Computed values

Germanium on the aluminum site ($\mathrm{Ge_{Al}}$) in V$_{2}$AlC MAX phase in P6$_{3}$/mmc (site fraction 1/8) was studied in HSEsol, where its average DOS within approximately ±0.4 eV of the Fermi level equals 0.380 states/eV per atom. Al$_{6}$AsP$_{5}$ in Cm was studied in PBEsol, where its mean atomic volume equals 21 Å3/atom. a (110)-oriented V$_{2}$Au$_{3}$ surface in P4/nmm (7.0 Å thick film) was studied in PBEsol (remark: not the ground state; doubtful), where its largest atomic spin magnetic moment equals 1.900 μB. Within r2SCAN, CrRhAs in P$\bar{6}$2m (remark: not the ground state) is found to have a magnetic moment of 1.3 Bohr magnetons per atom. Within HSE06, a (11$\bar{2}$0)-oriented SrBeAsH surface in P3m1 (4.0 Å thick film) is found to have a computed E$_{g}$ (direct) of 2.566 eV. Within MACE-MPA-0 (machine-learned potential), a (010)-oriented Ti$_{2}$CoNiSi$_{2}$ surface in Pmc2$_{1}$ (13.8 Å thick film) is found to have an E$_{surf}$ of 2.6 J/m^2. Within r2SCAN, a neutral sulfur vacancy defect ($\mathrm{Vac_{S}}$) in In$_{2}$CuMnS$_{4}$ in I$\bar{4}$2m (supercell size: 32 atoms) is found to have an average DOS within approximately ±0.4 eV of the Fermi level of 0.134 states/eV per atom, a spin polarization near the Fermi level of 9.07 %, a M$_{tot}$ per cell of 17.99 μB and a largest atomic spin magnetic moment of 4.323 μB. a (110)-oriented Al$_{4}$Si surface in I4/m (13.2 Å thick film) was studied in PBEsol, where its E$_{surf}$ equals 1.1 J/m^2.